Compound; Space group; Functional; Result
Al5PAs3Sb; Imm2; r2SCAN; formation energy -0.55 eV/atom
La2RhPdB2N2; P-4m2; HSE12; "density of states within about 0.2 eV of the Fermi level 0.201 states/eV per atom; shear modulus (Hill average) 80.10 GPa; Young's modulus (Hill average) 207.0 GPa; elastic constant C11 241.6 GPa; elastic constant C12 119.4 GPa; elastic constant C13 117.7 GPa"